Ag5Al (P-3m1), (10-10) surface, 10.0 Å film
functional: r2SCAN+SOC
vacuum work function: 4.18 eV